Formula	Symmetry	Case	Functional	Volume per atom [Å^3/atom]
Mn3NiCu2Al6	P2/m	at 4.5 GPa	SevenNet-0 (machine-learned potential)	12.4
Pd2MnO4	I41/amd	-	PBE+U	12.5
ordered LuSc0.5In0.5N2	I-4m2	-0.75% biaxial strain in the (110) plane	GGA-PBEsol	12.4
half-Heusler NbRuSb	F-43m	-	MACE-MPA-0 (machine-learned potential)	19.7